titanium sulfide Ti20S21 (Pmm2) by r²SCAN+D3 => magnetic moment 0.00 μB per atom
rubidium tantalum niobium oxide RbTaNb2O8 (C2/c) by HSE => computed bandgap energy 5.00 eV
ordered K0.5Na0.5Li2Sb (R-3m) by the study of doping limits (r²SCAN+rVV10, against HSE06's band edges) => Fermi-level limit for hole doping, measured upward from the top of the valence band -0.65 eV, depth of the n-type pinning level below the bottom of the conduction band 0.77 eV
Ba3AgCdS3F3 (Pmm2) by r²SCAN => magnetic moment 0.00 μB per atom
Mg2Sc2Zr6C3N7 (P-3m1) by r²SCAN => bulk modulus K 200 GPa
mercury aluminum fluoride HgAl2F6 (Fd-3m) by DD-RSH-CAM with spin-orbit coupling => offset of the lowest direct gap above the band gap calculated with DD-RSH-CAM 0.42 eV
lanthanum magnesium oxide La2MgO4 (Cmce) by r²SCAN => magnetic moment 0.00 μB per atom
BaVO2(PO4) (P2_1/c), (010) face by r²SCAN => surface energy σ 0.57 J/m^2
Zr2Ge3 (Pmmn) by r²SCAN => mass density 7.18 g cm⁻³, energy relative to the most stable decomposition products 8 meV per atom, cohesive energy Ec 5.32 eV/atom, N(EF) 0.30 per eV per atom
TaV2O6 (P1) by r²SCAN+U => E_f -2.71 eV/atom
copper titanium sulfide CuTiS2 (R3m) by r²SCAN => bulk modulus K 87 GPa
spinel ZnIn2O4 (Fd-3m) by r²SCAN => mass density 6.71 g cm⁻³, energy relative to the most stable decomposition products 33 meV per atom, cohesive energy Ec 4.28 eV/atom
WNiPt intermetallic (C2/c) by the RPA on formation and cohesion (on r²SCAN's orbitals) => ΔEf^RPA -0.17 eV/atom, atomisation energy per atom within the random phase approximation (RPA) 6.26 eV/atom
TaPt (P4/mmm), (100) surface by r²SCAN => WF 4.39 eV
ScZrBi2 intermetallic (Pnnm), (010) face by r²SCAN (remark: on (010), N next to Sc and Zr, H to Zr) => r2SCAN E_act for NH3_ads dissociation 0.96 eV, r2SCAN dissociative adsorption energy of NH3 (adjacent fragments) -1.23 eV, r²SCAN transition state energy for dissociative chemisorption of NH3 -0.22 eV
Cs2Rh4SiAs3 (Amm2) by r²SCAN => mass density 6.40 g cm⁻³, energy relative to the most stable decomposition products 26 meV per atom, cohesive energy Ec 4.35 eV/atom, N(EF) 0.17 per eV per atom
Rb2MgSiS4 (I-42m) by r²SCAN+rVV10 => V/N 24.9 A^3/atom
vanadium gallium carbide V5GaC2 (Immm), (012) face by r²SCAN => surface energy σ 2.72 J/m^2
trinickel silicide (Ni3Si) (I-4) by r²SCAN => magnetic moment 0.00 μB per atom
double perovskite La2NiIrO6 by r²SCAN+U => bulk modulus K 172 GPa
Ta20Si13 (C2/c) by GGA-PBEsol => magnetic moment 0.00 μB per atom
In2Al2Si11C11O6 (P3m1) by HSE => computed bandgap energy 2.53 eV
lanthanum gallium molybdenum oxide La3Ga3Mo2O12 (P1) by r²SCAN => mass density 6.33 g cm⁻³, energy relative to the most stable decomposition products 138 meV per atom, cohesive energy Ec 5.86 eV/atom
Ti2TaNb2O7(PO4)3 (P2/c) by HSE => computed bandgap energy 3.85 eV